Calculated properties

With r2SCAN meta-GGA, we obtain for a Mg dopant on a Dy site (MgDy) in C-type Dy2O3 (lattice site of multiplicity 8 and Wyckoff letter a, bonded to 6 O, bond lengths averaging 2.28 Å) (remark: this charge state isn't settled) a distance between Mg and its nearest neighbor O in the +3 charge state of 1.99 angstrom and a magnitude of the Mg displacement from its lattice site for defect charge +3 of 0.48 angstrom.